Calculated properties

With HSE06 hybrid DFT, we obtain for Sc on Si's site in 3C-SiC (space group F-43m) (remark: less sure for a partly filled d or f shell; not checked against measurements) a (0/1-) defect level above the top of the valence band of 0.55 eV and a (0/1-) defect level below the bottom of the conduction band of 1.68 eV. As measured, SiC (6H, P63mc) has a defect level above the valence band of 0.24 eV (for Sc, acceptor, thermal ionisation). As measured, SiC (phase not stated) has a defect level above the valence band of 0.5 eV (for Sc, acceptor, thermal activation energy at low concentration).